Formula & Symmetry & System & Theory & Remark & Result \\
\hline
NbSi2 & P6222 & interstitial Nb & LAK + defect scattering theory & not checked against measurements; less reliable, as a host atom has left its site & residual resistivity in the dilute limit (averaged over directions) 75.5 μΩ cm per at.% \\
(111) surface of diamond covered with hydrogen except at the reaction site & - & reaction C2H2(g) → C2H2* (addition to dangling bonds; one C atom bonds to each site) at two neighbouring top atoms (bare C and bare C), 0.88 nm² cell & HSE06-D3(BJ)//r2SCAN+rVV10 & r2SCAN+rVV10 missed its lab check on barriers; a spin crossing wasn't calculated; a structure isn't fully relaxed; its electronic state is in doubt & transition-state energy (relative to the separated reactants) -0.11 eV \\
ScBe$_5$ & P6/mmm & r2SCAN structure & r2SCAN + Boltzmann transport with a constant relaxation time & this method missed its lab check on Hall coefficients for a constant mean free path & ordinary weak-field Hall coefficient at 295 K (negative if electron-like) (field along a) 2.04 ×10⁻¹⁰ m³/C; ordinary weak-field Hall coefficient at 295 K (negative if electron-like) (field along c) 0.924 ×10⁻¹⁰ m³/C; ordinary weak-field Hall coefficient at 295 K (negative if electron-like) (averaged over directions) 1.67 ×10⁻¹⁰ m³/C \\
clean Rh(111) & - & surface Rh atom (bonded to 2 H and 9 Rh; level with the adsorbate-free surface's top heavy atom) beside reacted H2 (split into 2 × H (on Rh)), coverage 1.01 per nm² & r2SCAN+rVV10 & other products may be lower & bond length Rh-H 1.84 Å; shortest bond length Rh-Rh 2.66 Å; longest bond length Rh-Rh 2.75 Å \\
beta-Si3N4 & P63/m & C on Si's site next to a vacancy of Si, charge 0, spin 1, about C1 symmetry, nucleus: C with 3 N at 1.28 to 1.43 Å, part of the defect, 3.46 Å from the atom with the most spin & hybrid DFT (HSE06) & the ground state is unsure & principal ¹³C hyperfine value (smallest in size) -0.61 MHz; principal ¹³C hyperfine value (middle in size) -1.33 MHz; principal ¹³C hyperfine value (largest in size) -1.42 MHz; core-polarization part of the isotropic ¹³C hyperfine coupling 0.23 MHz \\
polar orthorhombic (Pca21) ZrO2 with Lu on 3.12% of the cation sites and Nb on 3.12% of the cation sites & - & stress-free, one quasi-random Zr30LuNbO64 cell & DFT (r2SCAN) & not checked against measurements & lattice constant a 5.288 Å; lattice constant b 5.072 Å; lattice constant c 5.099 Å \\
the gas-phase dissociative electron attachment e⁻ + Mo(CO)(PMe3) → Mo(PMe3)⁻ + CO & - & - & ωB97M-V//ωB97X-D3(BJ) & not checked against measurements; far from the other functionals & thermochemical threshold energy at 0 K 1.21 eV \\
the gas-phase reaction CoCp2 + Si(OH)(NH2)3 → Co(OSi(NH2)3)Cp + CpH & - & second reactant: a molecular model of a silanol on nitride; surface modeled: silicon nitride & ωB97M-V//ωB97X-D3(BJ) & not checked against measurements; the new group bends back onto the metal, which a surface may not allow; a ground state's spin is unsure & reaction enthalpy at 298 K 42.9 kJ/mol; Gibbs energy of reaction at 100 °C and 1 bar 37.7 kJ/mol; Gibbs energy of reaction at 200 °C and 1 bar 37.0 kJ/mol; Gibbs energy of reaction at 300 °C and 1 bar 36.6 kJ/mol; Gibbs energy of reaction at 400 °C and 1 bar 36.5 kJ/mol \\